{"compound": "ScAlO3", "space_group": "R3c", "system": "(11-20) surface, against: SiC", "method": "HSE06, as a correction to r2SCAN", "ionisation energy calculated with HSE06 [eV]": 8.03, "HSE06 electron affinity [eV]": 1.38}
{"compound": "(0001) CsNb₁₂C₈Se₈ surface", "space_group": "P3̄m1, no. 164", "method": "r2SCAN", "work function [eV]": 1.95}
{"compound": "Sc₅MgCu₄", "space_group": "P4/m, no. 83", "method": "r2SCAN", "net magnetic moment μ [Bohr magnetons per atom]": 0.00}
{"compound": "Ti₅Sn₂N₄", "space_group": "P6̄m2, no. 187", "method": "r2SCAN", "rigidity modulus [GPa]": 105, "Young's modulus [GPa]": 260}
{"compound": "lithium zirconium nitride", "space_group": "P3̄m1, no. 164", "method": "r2SCAN", "ρ_calc [g/cm^3]": 4.37, "signed distance to the hull of all other phases (positive above) [meV/atom]": -113, "cohesive energy E_c [eV per atom]": 4.99}
{"compound": "Ba₆La₆RhPd₂₄Zn₈", "space_group": "Pm3̄m, no. 221", "method": "r2SCAN", "ρ_calc [g/cm^3]": 8.51, "signed distance to the hull of all other phases (positive above) [meV/atom]": 22, "cohesive energy E_c [eV per atom]": 4.07, "total DOS at the Fermi energy [per eV per atom]": 0.29}
{"compound": "(101̄1) Mg₂CuZn₃ surface", "space_group": "P6₃/mmc, no. 194", "method": "r2SCAN", "surface energy σ [J m-2]": 1.18}
{"compound": "chrysoberyl-type beryllium chromite", "method": "HSE06", "mean atomic volume [A^3/atom]": 9.0}
{"compound": "LiCa₇Fe₈Te₈O₄₈", "space_group": "P1, no. 1", "method": "r2SCAN+U", "rigidity modulus [GPa]": 45, "Young's modulus [GPa]": 117}
{"compound": "(010) TiTaB₃ surface", "space_group": "Cmcm, no. 63", "method": "PBEsol", "work function [eV]": 4.48}
{"compound": "RbLiO", "space_group": "P2₁/m, no. 11", "method": "HSE06", "theoretical minimum direct band gap [eV]": 3.17, "theoretical E_g^SOC [eV]": 3.15, "ρ_calc [g/cm^3]": 3.33, "signed distance to the hull of all other phases (positive above) [meV/atom]": -3}
{"compound": "SiBCP", "space_group": "R3m, no. 160", "method": "TASK", "theoretical TASK band gap indirectness (E_dir − E_g) [eV]": 2.02}
{"compound": "La₁₂Sc₈Al₁₁BO₄₈", "space_group": "I4̄, no. 82", "method": "an estimate of Ce³⁺'s light (r2SCAN+U ΔSCF and a learned potential's force constants)", "estimated Stokes shift of the Ce³⁺ emission [eV]": 0.42, "estimated spectral width of each of the two luminescence bands of trivalent cerium at 300 K [meV]": 287}
{"compound": "Rb2ScCuP2", "space_group": "P-4m2", "method": "HSE06", "theoretical bandgap [eV]": 2.03}
{"compound": "Zr4Cd2GaN2", "space_group": "R3m", "method": "r2SCAN", "theoretical bandgap [eV]": 0.00}
{"compound": "niobium disilicide", "space_group": "C222, no. 21", "method": "r2SCAN", "net magnetic moment μ [Bohr magnetons per atom]": 0.00}
{"compound": "WC", "space_group": "Fm-3m", "expt.": "WC (P-6m2): cohesive energy 376 kcal/mol; WC (hexagonal, P-6m2): density 15.72 g/cm³", "method": "r2SCAN", "ρ_calc [g/cm^3]": 15.65, "cohesive energy E_c [eV per atom]": 7.48, "total DOS at the Fermi energy [per eV per atom]": 0.498}
{"compound": "MgGe₃Se₆", "space_group": "R3, no. 146", "method": "r2SCAN+rVV10", "mean atomic volume [A^3/atom]": 23.8}
{"compound": "Fe₃Se₇", "space_group": "C2/c, no. 15", "method": "r2SCAN+rVV10", "mean atomic volume [A^3/atom]": 17.2}
{"compound": "BePtBr₆", "space_group": "P1, no. 1", "method": "r2SCAN", "formation energy per atom [eV per atom]": -0.63}
{"compound": "AgNb₂F₁₂", "space_group": "P1̄, no. 2", "method": "r2SCAN+rVV10", "largest local moment [μ_B]": 0.62, "saturation magnetization [T]": 0.00, "energy by which FM order is favored over the best competing order [meV per magnetic atom]": -1}
{"compound": "KNa₄CuP₂", "space_group": "R3̄m, no. 166", "method": "r2SCAN", "ρ_calc [g/cm^3]": 2.30, "signed distance to the hull of all other phases (positive above) [meV/atom]": 14, "cohesive energy E_c [eV per atom]": 2.44}
{"compound": "powellite (calcium molybdate)", "system": "(001) surface plane", "method": "r2SCAN", "valence band maximum below the vacuum level [eV]": 7.74}
{"compound": "ordered KGa₀.₅Al₀.₅O₂", "space_group": "C2, no. 5", "method": "r2SCAN", "mean atomic volume [A^3/atom]": 17.9}